Simulation summary

A Hf atom (in C8H20HfO4; bonded to 4 O, and to O of the surface) of reacted Hf(OEt)4 (split into C6H15HfO3 (on O) and C2H5O (on Si)) on amorphous SiO2 with 4.1 OH groups/nm² (adsorbed at a surface density of 0.34 × 10¹⁴ per cm²) was studied in r2SCAN ΔSCF on r2SCAN+rVV10 geometries (remark: not checked against measurements; one small patch, and a learned potential made the glass; the surface is metastable, as it has a lower form; other products may be lower; less sure for a transition metal in a compound), where its core-level Hf 4f7/2 binding-energy shift (relative to Hf bonded to 4 O in gaseous Hf(OEt)4) equals -0.10 eV, its initial-state part of the Hf 4f7/2 shift (relative to Hf bonded to 4 O in gaseous Hf(OEt)4) equals 0.46 eV and its final-state (screening) part of the Hf 4f7/2 shift (relative to Hf bonded to 4 O in gaseous Hf(OEt)4) equals -0.56 eV.

Within PBEsol ΔSCF on r2SCAN+rVV10 geometries, a Hf atom (in C8H25HfN4; bonded to 4 N, and to 2 O of the surface) of reacted Hf(NMe2)4 (turned into C8H25HfN4 (with H from the slab, on Hf and O)) on amorphous HfO2 with 6.7 OH groups/nm² (adsorbed at a surface density of 0.84 × 10¹⁴ per cm²) (remark: not checked against measurements; one small patch, and a learned potential made the glass; other products may be lower; less sure for a transition metal in a compound) is found to have a ΔBE(Hf 4f7/2) vs. Hf bound to 4 N in Hf(NMe2)4(g) of 0.27 eV.

Within RPBE ΔSCF on r2SCAN+rVV10 geometries, a Hf atom (bonded to 4 I, and to N of the surface) of intact adsorbed HfI4 on pristine TiN (100) facet (adsorbed at a surface density of 0.86 × 10¹⁴ per cm²) (remark: not checked against measurements; less sure for a transition metal in a compound) is found to have a Hf 4f7/2 BE shift from Hf with 4 bonded I neighbors in HfI4 vapor (WF of the adsorbate-free surface added) of -4.73 eV.